Calculated properties

[r2SCAN+rVV10] HF [Cmc21], (110) surface: ionization energy = 10.4 eV
[r2SCAN+rVV10] ferroelectric NaNO2, (110) face: ionization energy = 5.9 eV
[r2SCAN meta-GGA] Sn4O7 (tin oxide) [P42/m, No. 84], (100) face: ionization energy = 6.1 eV
[r2SCAN meta-GGA] LaSiAsP2 [Pna21], (110) surface: ionization energy = 4.4 eV